DFT results

Calculations on the gas-phase EI fragmentation MoO2F + e⁻ → [MoO2]⁺ + F + 2e⁻ with ωB97M-V//ωB97X-D3(BJ) (remark: not checked against measurements) yield a thermochemical threshold E_th(0 K) of 14.49 eV.
With HSE06 on r2SCAN geometries, we obtain for a Zn atom (neighbours O at 1.96, 1.98 and 2.15 Å; H at 1.61 Å; nearest metal Zn at 2.89 Å; 1.61 Å from the defect) at an O vacancy holding two H (charge 0; as two H on metals; the missing O was bonded to 2 In and 1 Zn; nearest metals Zn at 1.9 Å, In at 2.0 Å, In at 2.1 Å, In at 3.1 Å and In at 3.4 Å) in a-InZnO (In:Zn = 1:1) (remark: such values missed their lab check; a learned potential made the glass; includes a lasting rearrangement of the glass) a C_Q(⁶⁷Zn) of 33.6 MHz and a quadrupolar asymmetry parameter η_Q of 0.23.
With RPBE, we obtain for W substituting for Ni at the Σ3 (112)[1-10] symmetric tilt grain boundary in CsCl-type NiAl (1.24 solute atoms per nm²) (remark: not checked against measurements) an E_seg at the most stable site vs. the same site type in bulk NiAl (negative if bound) of -0.52 eV.
Calculations on the reaction Ru(acac)3* → Ru(acac)2* + acac* on Al-terminated RuAl(100) precovered with 1.2 acac per nm² (1.61 nm² cell, acac: acetylacetonate) with rev-vdW-DF2 (remark: this method missed its lab check on clean surfaces' barriers; the path may rise further; any barrier to entering the layer is left out; only an estimate, as no saddle converged) yield an apparent activation barrier, referenced to the gas-phase reactant of -3.75 eV.
With r2SCAN+rVV10 on rescaled rev-vdW-DF2 geometries, we obtain for Br in place of one N atom 2.1 Å below the TiN(100) surface (remark: the same calculation in rev-vdW-DF2 missed its lab check on pure metals; run without spin, though it may be magnetic) a substitution energy (Br taken from gaseous HBr minus ½ H2, N returned to gaseous NH3 minus 3/2 H2) of 7.23 eV and a solute segregation energy (zero at the corresponding site 4.3 Å deep, negative where this site is more stable) of 0.47 eV.
With HSE06+rVV10 on r2SCAN+rVV10 geometries, we obtain for individual Bi atom on free-standing graphene with a pore-6 defect (six atoms of one ring removed) and 6 O substitutionals on the rim sites (remark: not checked against measurements; the top is a crossing of two electronic states) a cross-layer diffusion barrier starting at the landing site of 1.40 eV.
With r2SCAN+rVV10 on r2SCAN geometries, we obtain for an extra Zn atom in amorphous Ta2O5 (charge +2, Fermi level at mid-gap, mean over cells' lowest sites) (remark: not checked against measurements; a learned potential made the glass) a dissolution energy relative to bulk Zn of -1.91 eV and a solution energy with a gas-phase Zn atom as reference of -3.60 eV.
Calculations on HCHO on hydroxylated monoclinic ZrO2(-111) with 4.5 bridging OH per nm² (molecular adsorption, coverage 0.75 nm⁻²) with r2SCAN+rVV10 (remark: a bond of the surface opens) yield a slab deformation energy of 1.65 eV, an adsorbate deformation energy of 1.47 eV, an adsorbate-slab interaction energy, excluding deformation energies of -4.66 eV, a nonlocal dispersion component of E_ads of -0.16 eV, a zero-point vibrational energy difference upon adsorption of 0.18 eV and a highest harmonic vibrational frequency of the adsorbate of 3031 cm-1.
With DFT (r2SCAN), we obtain for the Ge vacancy (VGe) in alpha-quartz germanium oxide (q = 0) (remark: such values missed their lab check) an initial-state Ge 2p core-level binding energy shift relative to the pristine crystal for an atom 3.6 Å from the defect center of 0.17 eV, an initial-state O 1s core-level binding energy shift relative to the pristine crystal for an atom 3.9 Å from the defect center of -0.10 eV, an initial-state O 1s core-level binding energy shift relative to the pristine crystal for an atom 4.0 Å from the defect center of 0.01 eV, an initial-state O 1s core-level binding energy shift relative to the pristine crystal for an atom 4.1 Å from the defect center of -0.01 eV and an initial-state O 1s core-level binding energy shift relative to the pristine crystal for an atom 5.7 Å from the defect center of -0.19 eV.
Calculations on the gas-phase dissociation MoCp(NO) → MoCp + NO with ωB97M-V//ωB97X-D3(BJ) (remark: not checked against measurements; a ground state's spin is unsure; spin-contaminated) yield a BDE at 0 K of 3.12 eV.
With harmonic transition-state theory on optB88-vdW//rev-vdW-DF2, we obtain for the surface step CH3CH2OH* + O* → CH3CH2O* + OH* on the (110) face of tungsten (remark: the same calculation in rev-vdW-DF2 missed its lab check on barriers; a lower minimum lies just before the saddle) a log10 of the forward reaction rate per site in s⁻¹ at unit coverages and 200 °C of 10.3, a log10 of the forward reaction rate per site in s⁻¹ at unit coverages and 300 °C of 10.6 and a log10 of the forward reaction rate per site in s⁻¹ at unit coverages and 400 °C of 10.8.
Calculations on Cu3 cluster adsorbed on clean GaAs(110) (unreacted adsorbed state) with DFT-PBEsol (remark: the same calculation in r2SCAN+rVV10 missed its lab check; an atom lies within the surface) yield an energy of the heaped or upright form less the flat-lying form of -0.04 eV.